Calculated properties

[r2SCAN+rVV10] pentamolybdenum trisilicide (100)/ruthenium monosilicide (100) stack (remark: this method failed a lab check: work of separation): interfacial work of separation = 4.32 J/m²
[r2SCAN with HSE06 band edges] amorphous hafnium oxide with a SbW overlayer (remark: a learned potential made the glass; doubtful): hole barrier height = 3.403 eV
[HSE06 with spin–orbit coupling] junction between InₓAl₁₋ₓSb (x = 0.1875) and InₓAl₁₋ₓSb (x = 0.5) (substrate: Al₀.₆₈₇₅Ga₀.₃₁₂₅Sb(001)): band offset CBM(In₀.₅Al₀.₅Sb) − CBM(In₀.₁₈₇₅Al₀.₈₁₂₅Sb) = -0.087 eV, band offset VBM(In₀.₁₈₇₅Al₀.₈₁₂₅Sb) − VBM(In₀.₅Al₀.₅Sb) = -0.200 eV, calculated E_g(In₀.₁₈₇₅Al₀.₈₁₂₅Sb) = 1.368 eV, calculated E_g(In₀.₅Al₀.₅Sb) = 1.082 eV
[r2SCAN+rVV10 with HSE06 band edges] monolayer GeSe on W(110) (remark: the sheet didn't stay whole; this method failed a lab check: a barrier's change between two contacts, against spectra): electron barrier height = 0.841 eV, hole barrier height = 1.03 eV